Simulation summary

| crystal | system | method | remark | log10 of the reactive sticking coefficient at 300 °C, neglecting site blocking by the layer |
|---|---|---|---|---|
| reaction Mo(CH2CHCH2)Cp(CO)2* → Mo(CH2CHCH2)(CO)2* + (Cp)* on Mo(110) precovered with 11.4 H per nm² | surface cell area 1.75 nm² | harmonic transition-state theory on r2SCAN+rVV10//rev-vdW-DF2 | the same calculation in rev-vdW-DF2 missed its lab check on clean surfaces' barriers; a lower path may have been missed; only an estimate, as no saddle converged; may be too fast, as any rise to the separated fragments isn't counted; DFT didn't follow the whole path | -4.5 |
| the reaction Ru(acac)3* → Ru(acac)2* + acac* on Ru(0001) precovered with 7.5 H per nm² | 1.59 nm² cell, acac: acetylacetonate | harmonic transition-state theory on r2SCAN+rVV10//rev-vdW-DF2 | the same calculation in rev-vdW-DF2 missed its lab check on clean surfaces' barriers; any barrier to entering the layer is left out; DFT didn't follow the whole path; may be too fast, as any rise to the separated fragments isn't counted | 0.0 |